surface-fluorinated (-111)-oriented monoclinic HfO2 (fluorine areal density 18.3 nm⁻²), surface Hf atom (bonded to 4 F and 4 O; 2.2 Å below the adsorbate-free surface's top heavy atom) beside intact adsorbed EtCOOH, areal coverage of 0.76 per square nanometer; HSE06 ΔSCF on r2SCAN+rVV10 geometries (remark: its lab check passed, but had no case like this; the surface is metastable, as it has a lower form; its calibration, in a metal, may not carry over; a bond of the surface opens; less sure for a transition metal in a compound); BE(Hf 4f7/2) relative to E_vac of the surface prior to adsorption (single-line experimental calibration) 24.85 eV